Calculated properties

With LDA, we obtain for the rutile modification of TiO2 ((100) film strained 50% of the way to the lattice of RuO2, space group Pnn2, the ideal rutile cell's axes) (remark: not checked against measurements; functionals disagree on how polar it is; the cell is polar, so this may be a frozen ferroelectric's response; undoped rutile TiO2 comes out much too soft) an ionic polarization calculated from formal charges of 9.0 μC cm⁻².
Calculations on rutile TiO2 with 1 Ge for Ti in 8 formula units ((110) film clamped to the lattice of IrO2, space group Cm, the ideal rutile cell's axes a ≤ b) with PBEsol (remark: not checked against measurements; for one orientation of the dopants; the cell is polar, so this may be a frozen ferroelectric's response; undoped rutile TiO2 comes out much too soft; includes local shifts around the defects) yield an ionic polarization calculated from formal charges of 31.5 μC cm⁻².
With LDA, we obtain for perovskite BaTiO3 with 2 Ti replaced by Zr in a supercell of 8 formula units (Cm (No. 8), single SQS cell at zero stress, a ≤ b ≤ c in the pseudocubic setting) (remark: not checked against measurements; the cell is polar, so this may be a frozen ferroelectric's response; includes local shifts around the defects) an ionic polarization calculated from formal charges of 19.8 μC cm⁻².
With LDA, we obtain for (Zn, Ta) co-doped SrTiO3 perovskite (1 Zn and 2 Ta on Ti sites per 4 f.u.) (lowest-energy configuration found, zero stress, space group P-1, pseudocubic axes with a ≤ b ≤ c) (remark: not checked against measurements; functionals disagree on whether it's polar; omits the quantum motion that keeps real SrTiO3 non-polar; includes local shifts around the defects) an ionic polarization calculated from formal charges of 0.0 μC cm⁻².
With LDA, we obtain for perovskite BaTiO3 with 5 Ti replaced by Zr in a supercell of 8 formula units (single quasirandom supercell, fully relaxed at zero pressure, Pm phase, pseudocubic lattice parameters a ≤ b ≤ c) (remark: not checked against measurements; functionals give different space groups; the cell is polar, so this may be a frozen ferroelectric's response; includes local shifts around the defects) an ionic polarization calculated from formal charges of 9.7 μC cm⁻².
With r2SCAN+rVV10, we obtain for anatase-type TiO2 with Ti-site co-doping by 1 In and 1 P per 8 formula units (lowest-energy configuration found, zero stress, space group Cm, ideal anatase axes with a ≤ b) (remark: not checked against measurements; the cell is polar, so this may be a frozen ferroelectric's response; includes local shifts around the defects) an ionic polarization calculated from formal charges of 14.0 μC cm⁻².
With LDA, we obtain for Hf-substituted rutile TiO2 (3 Hf_Ti per 8-f.u. cell) (one special quasirandom structure, stress-free, Imm2 symmetry, parent rutile axes with a ≤ b) (remark: not checked against measurements; the cell is polar, so this may be a frozen ferroelectric's response; undoped rutile TiO2 comes out much too soft; includes local shifts around the defects) an ionic polarization calculated from formal charges of 12.1 μC cm⁻².
Calculations on rutile TiO2 ((110) film at +3% biaxial strain, space group Ima2, the ideal rutile cell's axes a ≤ b) with PBEsol (remark: not checked against measurements; the cell is polar, so this may be a frozen ferroelectric's response; undoped rutile TiO2 comes out much too soft) yield an ionic polarization calculated from formal charges of 12.6 μC cm⁻².